Computed values

Calculations on SnMnPd₂ in Fm-3m with r2SCAN yield a density ρ of 9.84 g/cm³, an energy relative to competing phases of -5 meV atom⁻¹, a cohesive energy of the solid of 4.20 eV atom⁻¹ and a N(E_F) of 0.38 per eV per atom.
Calculations on Pd₄Sr₃As₄ in Immm with r2SCAN+rVV10 yield a density ρ of 6.95 g/cm³, an energy relative to competing phases of 20 meV atom⁻¹, a cohesive energy of the solid of 4.23 eV atom⁻¹ and a N(E_F) of 0.50 per eV per atom.